SrAl2Te4 (Cccm), neutral aluminum vacancy, 28-atom cell, from the pure elements
functional: MACE-MPA-0 (machine-learned potential)
energy of formation: 2.79 eV

HfZrSnN (P-6m2), neutral nitrogen vacancy, 32-atom cell, from the pure elements
functional: HSE06 hybrid DFT
remark: doubtful: it includes the strain energy of another functional's geometry
energy of formation: 3.34 eV

TiSn4S5Se5, neutral selenium vacancy (site 4 of 5) in a sheet, 30-atom cell, from the pure elements
functional: r²SCAN+D3(BJ)-ATM
energy of formation: 1.49 eV

FeCoSn4 (I422), neutral tin on the iron site, 24-atom cell, from the pure elements
functional: MACE-MPA-0 (machine-learned potential)
energy of formation: 1.76 eV

Cu14AlSn (Amm2), neutral copper vacancy (site 7 of 7), 48-atom cell, from the pure elements
functional: vdW-DF2
remark: doubtful: it includes the strain energy of another functional's geometry
energy of formation: -0.21 eV

Ti5In (P-62m), neutral indium vacancy, 36-atom cell, In-rich
functional: DFT-LDA
remark: doubtful: it includes the strain energy of another functional's geometry
energy of formation: 3.71 eV

ZrTi3NbN5 (R3m), neutral zirconium on the titanium site (site 1 of 3), 40-atom cell, from the pure elements
functional: PET-OMAD-S (machine-learned potential)
energy of formation: 0.13 eV

NaIn2GaI4 (P2/m), neutral gallium vacancy, 32-atom cell, from the pure elements
functional: PET-OMat-S (machine-learned potential)
energy of formation: 0.17 eV

In8P5Sb3 (Cm), neutral lithium interstitial, 32-atom cell, from the pure elements
functional: TPSS
remark: doubtful: it includes the strain energy of another functional's geometry
energy of formation: -0.25 eV

Sc5PS4 (Immm), neutral interstitial sulfur, 30-atom cell, from the pure elements
functional: MS1
remark: doubtful: it includes the strain energy of another functional's geometry
energy of formation: 3.20 eV

γ-PbGe4O9, neutral lead on the germanium site (site 2 of 3), 28-atom cell, from the pure elements
functional: MACE-MPA-0 (machine-learned potential)
energy of formation: 3.27 eV

GaAl3B2P6 (C2), neutral aluminum vacancy (site 1 of 3), 36-atom cell, from the pure elements
functional: r2SCAN meta-GGA
energy of formation: 3.79 eV

Co4PdSe8 (I-4m2), neutral cobalt vacancy, 26-atom cell, from the pure elements
functional: MACE-MPA-0 (machine-learned potential)
energy of formation: 2.05 eV

MgCd2Zn4S7 (Cm), neutral Cd vacancy (site 1 of 2), 28-atom cell, from the pure elements
functional: r2SCAN meta-GGA
energy of formation: 4.45 eV

Ti6CO2 (Pnnm), neutral interstitial carbon, 36-atom cell, from the pure elements
functional: SevenNet-0 (machine-learned potential)
remark: doubtful: a label or description may not fit the structure that was computed
energy of formation: -1.93 eV

SnPt2SSe5 (P3m1), neutral Se vacancy (site 2 of 5), 36-atom cell, from the pure elements
functional: MACE-MPA-0+D3(BJ) (machine-learned potential)
energy of formation: 2.18 eV

InGa2Al3As6 (Pmm2), neutral interstitial arsenic, 24-atom cell, from the pure elements
functional: SOGGA
energy of formation: 2.58 eV

Pd2AuSn4 (R-3m), neutral tin on the gold site, 28-atom cell, from the pure elements
functional: HSE06 hybrid DFT
remark: doubtful: it includes the strain energy of another functional's geometry
energy of formation: 0.55 eV

In4Ga2As5Sb (P1), neutral gallium vacancy (site 2 of 2), 24-atom cell, from the pure elements
functional: PET-OMat-S (machine-learned potential)
energy of formation: 1.95 eV

Hf3Zr3TaN8 (R-3m), neutral Ta-on-Hf antisite, 30-atom cell, from the pure elements
functional: r²SCAN+SOC
remark: doubtful: it includes the strain energy of another functional's geometry
energy of formation: 1.78 eV

ZnAs2 (I4122), neutral Zn-on-As antisite, 24-atom cell, Zn-rich
functional: r2SCAN meta-GGA
remark: doubtful
energy of formation: 1.75 eV

In4AsSb3 (I-42m), neutral As vacancy, 32-atom cell, from the pure elements
functional: DFT (PBEsol)
remark: doubtful
energy of formation: 2.15 eV

PtSSe (P-3m1), neutral platinum vacancy, 24-atom cell, from the pure elements
functional: r²SCAN+rVV10
remark: doubtful: it includes the strain energy of another functional's geometry
energy of formation: 3.71 eV

Pt4GaSn (P4/mmm), neutral tin vacancy, 24-atom cell, from the pure elements
functional: SCAN+rVV10
remark: doubtful: it includes the strain energy of another functional's geometry
energy of formation: 4.65 eV

Na3Ca2TaO6 (Fddd), neutral calcium vacancy, 24-atom cell, from the pure elements
functional: r²SCAN+rVV10
energy of formation: 9.60 eV

Zr5TaSi4 (P4/m), neutral hydrogen interstitial, 30-atom cell, from the pure elements
functional: HSE06 hybrid DFT
remark: doubtful: it includes the strain energy of another functional's geometry
energy of formation: -1.04 eV

Ti5In3 (Cmmm), neutral interstitial indium, 32-atom cell, In-rich
functional: HSE06 hybrid DFT
remark: doubtful: it includes the strain energy of another functional's geometry
energy of formation: 3.54 eV

InMnGaF6 (P312), neutral Li interstitial, 27-atom cell, from the pure elements
functional: r2SCAN meta-GGA
energy of formation: -0.69 eV

In8Te3Se3S2 (Pm), neutral sulfur on the selenium site (site 3 of 3), 32-atom cell, from the pure elements
functional: SevenNet-l3i5+D3(BJ) (machine-learned potential)
energy of formation: -0.23 eV

CaY2Cu2Al7 (C2/m), neutral yttrium vacancy, 36-atom cell, from the pure elements
functional: MACE-MPA-0 (machine-learned potential)
energy of formation: 2.50 eV

Zr3MnAl3Si2 (P-62m), neutral Zr-on-Si antisite, 27-atom cell, from the pure elements
functional: r2SCAN meta-GGA
energy of formation: 4.40 eV

Ag2CuAlSe4 (I-4), neutral oxygen interstitial, 32-atom cell, from the pure elements
functional: HSE06 hybrid DFT
remark: doubtful: it includes the strain energy of another functional's geometry
energy of formation: -0.97 eV